{"compound": "monoclinic AuSb₂S₂", "space_group": "P2₁/m, #11", "method": "r2SCAN+rVV10", "EFG tensor eigenvalue Vzz for Au [×10²¹ V/m²]": 29.6, "EFG asymmetry parameter η at the Au site": 0.10, "absolute value of the nuclear quadrupole coupling constant of gold [MHz]": 392, "highest NQR transition frequency for Au [MHz]": 196}
{"compound": "K2LiAlP2", "space_group": "Ibam", "system": "Tm on Li's site", "method": "HSE06", "remark": "4f levels left out", "(2+/+) charge transition level above the VBM [eV]": 1.62, "(2+/+) charge transition level below the CBM [eV]": 1.02, "(+/0) charge transition level above the VBM [eV]": 2.32, "(+/0) charge transition level below the CBM [eV]": 0.32}
{"compound": "tetragonal Ni₄GeVO₈", "space_group": "I4̄m2, #119", "method": "r2SCAN", "Néel temperature [K]": 141, "mean-field ordering temperature [K]": 216, "TCW [K]": -22, "energy width of the spin-wave spectrum [meV]": 270, "spin-wave velocity along the fastest direction [km s⁻¹]": 6.4}
{"compound": "cubic double perovskite Pb₂ScTaO₆", "system": "p-type carriers", "method": "HSE06 + spin-orbit coupling", "(S²σ/τ)_max at T = 300 K [×10¹⁰ W/(m K² s)]": 9.7, "(S²σ/τ)_max at T = 600 K [×10¹⁰ W/(m K² s)]": 35, "(S²σ/τ)_max at T = 900 K [×10¹⁰ W/(m K² s)]": 73}
{"compound": "amorphous Si₀.₅₁Al₀.₃₄La₀.₁₅OxNy (N/(N+O) = 0.39)", "method": "r2SCAN+U with HSE06's shift", "remark": "a learned potential made the glass", "theoretical Tauc band gap [eV]": 4.808, "n at 633 nm": 1.861}
{"compound": "Sc2HfIr2", "space_group": "P-3m1", "method": "r2SCAN", "EFG tensor eigenvalue Vzz for Hf [×10²¹ V/m²]": 24.5}
{"compound": "hexagonal Cu₂ZrSn", "space_group": "P6₃/mmc, #194", "system": "V(Sn)⁰, Sn-rich", "method": "r2SCAN", "remark": "ends as Cu on Sn's site, 4.2 Å from a vacancy of Cu", "change in net magnetic moment [μB]": 0.0}
{"compound": "monoclinic MnSb₂S₄", "space_group": "C2/m, #12", "method": "r2SCAN + spin-orbit coupling", "Mn orbital moment for magnetization along [0.31 0.08 1] [μB]": 0.006, "Mn orbital moment for magnetization along [1 −0.07 −0.33] [μB]": 0.005}
{"compound": "orthorhombic Co₃Pd₅", "space_group": "Cmmm, #65", "method": "r2SCAN + spin-orbit coupling", "magnetocrystalline anisotropy constant [MJ/m³]": 0.92, "magnetic anisotropy energy (MAE) [meV per magnetic atom]": 0.21, "anisotropy field [T]": 2.8, "κ (magnetic hardness)": 1.30, "theoretical maximum energy product [kJ/m³]": 137}
{"compound": "Li3CaMnN3", "space_group": "R-3", "method": "r2SCAN + spin-orbit coupling", "magnetocrystalline anisotropy constant [MJ/m³]": 0.028, "magnetic anisotropy energy (MAE) [meV per magnetic atom]": 0.015}
{"compound": "tetragonal Ti₂FeRh₂CuAl₂", "space_group": "P4̄m2, #115", "method": "r2SCAN + spin-orbit coupling", "Fe orbital moment for magnetization along the c axis [μB]": 0.025, "orbital contribution to the Fe magnetic moment with spins oriented along the a axis [μB]": 0.028}
{"compound": "orthorhombic VIrPd₂", "space_group": "Ama2, #40", "system": "193Ir Mössbauer spectroscopy", "method": "r2SCAN", "quadrupole splitting ΔEQ of Ir [mm/s]": -1.27, "EFG tensor eigenvalue Vzz for Ir [×10²¹ V/m²]": -7.30, "EFG asymmetry parameter η at the Ir site": 0.90}
{"compound": "monoclinic Fe₂Ni₅Ir₂", "space_group": "C2/m, #12", "system": "193Ir Mössbauer spectroscopy", "method": "r2SCAN", "quadrupole splitting ΔEQ of Ir [mm/s]": 1.06, "EFG tensor eigenvalue Vzz for Ir [×10²¹ V/m²]": 6.55, "EFG asymmetry parameter η at the Ir site": 0.57}
{"compound": "CoPt3", "space_group": "Pm-3m", "system": "neutral Pt vacancy, Pt-rich", "method": "r2SCAN", "unrelaxed formation energy E_f [eV]": 1.84}
{"compound": "Y3MgCuAu2In2", "space_group": "Amm2", "method": "r2SCAN", "EFG asymmetry parameter η at the Mg site": 0.30}
{"compound": "KAuAt4O12", "space_group": "C2", "method": "r2SCAN", "EFG tensor eigenvalue Vzz for Au [×10²¹ V/m²]": 16.4, "EFG asymmetry parameter η at the Au site": 0.16}
{"compound": "Bi(SeO3)Cl", "space_group": "P212121", "system": "electrons", "method": "HSE06 + spin-orbit coupling", "(S²σ/τ)_max at T = 900 K [×10¹⁰ W/(m K² s)]": 19}
{"compound": "amorphous Al₀.₅N₀.₅", "system": "Cuᵢ, site-to-site average", "method": "HSE06", "remark": "this method failed its lab check in oxides; a learned potential made the glass; only 1 of 6 sites gave a value", "effective correlation energy U for charge state +2 [eV]": 1.35}
{"compound": "hexagonal Y₇Rh₃", "space_group": "P6₃mc, #186", "method": "r2SCAN", "EFG tensor eigenvalue Vzz for Rh [×10²¹ V/m²]": 9.01, "EFG asymmetry parameter η at the Rh site": 0.23}
{"compound": "ScTi2Pd3", "space_group": "Cmmm", "method": "r2SCAN + spin-orbit coupling", "orbital magnetic moment of scandium with spins along the b axis [μB]": 0.005}
{"compound": "TiMnRuGa", "space_group": "F-43m", "method": "r2SCAN + spin-orbit coupling", "magnetocrystalline anisotropy constant [MJ/m³]": 0.036, "magnetic anisotropy energy (MAE) [meV per magnetic atom]": 0.013}
{"compound": "BaTi2F10", "space_group": "C2/c", "system": "Y on Ba's site, in the growth that favours it most", "method": "r2SCAN with HSE06 band edges", "remark": "further charges may be stable", "defect formation energy ΔHD,q (q = 0, EF = EV) [eV]": 0.79}
{"compound": "amorphous La₂O₃/Al₂O₃-doped SiO₂ (15.2 mol% La₂O₃ and 6.1 mol% Al₂O₃)", "method": "r2SCAN+U with HSE06's shift", "remark": "a learned potential made the glass", "theoretical Tauc band gap [eV]": 6.596, "n at 633 nm": 1.665}
{"compound": "vertical GeSe/PbI₂ heterostructure of monolayers", "method": "HSE06 with a spin-orbit shift", "theoretical energy gap of PbI₂ [eV]": 2.450, "theoretical energy gap of GeSe [eV]": 1.819}